LaV₆Sn₆ (space group P6/mmm), Sb dopant on a Sn site (site 1 of 3), 1-in-18 replacement by r2SCAN+rVV10+SOC → density of states within about 0.4 eV of the Fermi level 0.587 states/eV per atom
MoAl₅ (space group P6₃22), Sb dopant on a Mo site, 1-in-8 replacement by DFT-HSE06 → density of states within about 0.4 eV of the Fermi level 0.263 states/eV per atom
Ca5Ge3H (space group Fmmm), Bi substituting for Ge (9-fold site), 1 in 12 by r2SCAN+SOC → density of states within about 0.4 eV of the Fermi level 0.430 states/eV per atom
Pt₂B (space group P6₃/mmc), Pb dopant on a Pt site, 1-in-16 replacement by DFT-PBEsol → density of states within about 0.4 eV of the Fermi level 0.415 states/eV per atom
ScMnPt₂ (space group P4/mmm) by DFT-r2SCAN → density of states within about 0.4 eV of the Fermi level 0.340 states/eV per atom, spin polarisation near the Fermi level -58.88 %, largest spin moment on one atom 4.022 μB
Sc₄Pt₂PdAg (space group R-3m), neutral antisite Pt on the Pd sublattice, 32-atom host supercell by r2SCAN+rVV10 → density of states within about 0.4 eV of the Fermi level 0.630 states/eV per atom
Nb₂SSe₃ (space group P-6m2) by DFT-r2SCAN → density of states within about 0.4 eV of the Fermi level 0.709 states/eV per atom
Sc₄S₄Se (space group P-1) by DFT-PBEsol → density of states within about 0.4 eV of the Fermi level 0.404 states/eV per atom
CuIn (space group P6₃/mmc), neutral interstitial B atom, 24-atom host supercell by DFT-HSE06 (remark: doubtful) → density of states within about 0.4 eV of the Fermi level 0.278 states/eV per atom
TaWS₂Te₂ (space group P3m1), As dopant on a Te site (site 2 of 4), 1-in-12 replacement by optB88-vdW (remark: doubtful: the average over energy may be far from the value at the Fermi level itself, and can even change the other way) → density of states within about 0.4 eV of the Fermi level 0.519 states/eV per atom
Pd₆Ag₂Ge (space group P-62m), neutral antisite Ag on the Pd sublattice (13-fold site), 27-atom host supercell by DFT-HSE06 → density of states within about 0.4 eV of the Fermi level 0.286 states/eV per atom
HfRh₄Zn₂Al (space group P4/mmm), Ge dopant on an Al site, 1-in-4 replacement by DFT-PBEsol → density of states within about 0.4 eV of the Fermi level 0.218 states/eV per atom